Task: estimate the r²SCAN result for a neutral vacant Ga site in NbGaO4 in I41md, #109 (36-atom cell).
Answer: total magnetization of the cell 3 Bohr magnetons and largest local spin magnetic moment μ_spin 0.769 Bohr magnetons

Q: What does r²SCAN give for a neutral Rh antisite on the Co site (next to 11 Co and 1 Rh) in Co8Rh in I4/mmm, #139 (27-atom cell) (remark: doubtful)?
A: The total magnetization of the cell is 46.45 Bohr magnetons.

Task: estimate the r²SCAN result for Zn at the Ni position (site 1 of 2) in Ni3Pt5 in P4/mmm, #123 (16.7% Zn) (remark: doubtful).
Answer: total magnetization of the cell 7.42 Bohr magnetons

Q: What does HLE16 give for a neutral vacant Cs site (10-fold site) in CdCs3Cl5 in I4/mcm, #140 (36-atom cell)?
A: The total magnetization of the cell is 1.004 Bohr magnetons and the largest local spin magnetic moment μ_spin is 0.193 Bohr magnetons.

Task: estimate the PBEsol result for a neutral Fr vacancy in FrHClBr in Pm (32-atom cell).
Answer: total magnetization of the cell 1 Bohr magnetons and largest local spin magnetic moment μ_spin 0.072 Bohr magnetons

Q: What does r2SCAN+rVV10 give for Re at the W position in WCaO4 in C2/c, #15 (1 in 4)?
A: The total magnetization of the cell is 1 Bohr magnetons.

Q: What does HSE06 give for Ir substituting for Co in Ca2CoNiN2 in Pmmm (1 in 4) (remark: doubtful: the cells may be in different spin or electronic states, so their differences needn't come from the stated change)?
A: The total magnetization of the cell is 4 Bohr magnetons and the largest local spin magnetic moment μ_spin is 1.779 Bohr magnetons.

Q: What does r²SCAN give for a neutral vacant Ra site in MnRa2F6 in P-3m1, #164 (27-atom cell)?
A: The total magnetization of the cell is 13 Bohr magnetons.

Q: What does PBEsol give for a neutral vacant O site (next to 3 Mn and 1 Ni) in Mn2NiO4 in Imma, #74 (28-atom cell) (remark: doubtful: the moment doesn't fit the electron count, so bands are partly filled on this k-mesh)?
A: The total magnetization of the cell is 1.467 Bohr magnetons and the largest local spin magnetic moment μ_spin is 3.961 Bohr magnetons.

Q: What does SCAN+rVV10 give for a neutral vacant Ba site in IrBaNaH6 in F-43m, #216 (72-atom cell)?
A: The total magnetization of the cell is 2 Bohr magnetons and the largest local spin magnetic moment μ_spin is 0.309 Bohr magnetons.

Q: What does r2SCAN+D3(BJ) give for Ir at the Si position in HfSiO4 in I41/amd, #141 (1 in 8)?
A: The total magnetization of the cell is 1 Bohr magnetons and the largest local spin magnetic moment μ_spin is 0.459 Bohr magnetons.

Task: estimate the HLE16 result for a neutral H interstitial in LiCl in P63/mmc (48-atom cell).
Answer: total magnetization of the cell 1 Bohr magnetons and largest local spin magnetic moment μ_spin 0.397 Bohr magnetons

Task: estimate the r²SCAN result for Ru substituting for Re in ReSTe in I-4m2 (1 in 8).
Answer: total magnetization of the cell 1.001 Bohr magnetons and largest local spin magnetic moment μ_spin 0.284 Bohr magnetons

Task: estimate the LDA result for a neutral vacant vanadium site in VTiSc2O6 in R3, #146 (40-atom cell) (remark: not the ground state).
Answer: total magnetization of the cell 7 Bohr magnetons and largest local spin magnetic moment μ_spin 1.469 Bohr magnetons

Q: What does PBEsol give for a neutral Ga interstitial in CsGaS3 in P21/c (40-atom cell)?
A: The total magnetization of the cell is 1 Bohr magnetons and the largest local spin magnetic moment μ_spin is 0.198 Bohr magnetons.

Task: estimate the BEEF-vdW result for Sn substituting for Nb in NbOBrI2 in C2 (16.7% Sn) (remark: doubtful).
Answer: total magnetization of the cell 0.195 Bohr magnetons and largest local spin magnetic moment μ_spin 0.024 Bohr magnetons